Computed values

- Sr2AlTaO6 (P4/mmm), +1% biaxial strain in the (001) plane: SCAN hole mass (harmonic mean over directions) 1.290 m_e
- Zn6Se5Te (P3m1): Stillinger-Weber (force field) volume 23.8 Å³ per atom
- HfMg2O6Ti (#225): AM05 mean electron mass 0.28 electron masses
- C2SiV (#186): DFT (PBEsol) density of states within about 0.2 eV of the Fermi level 0.474 states/eV per atom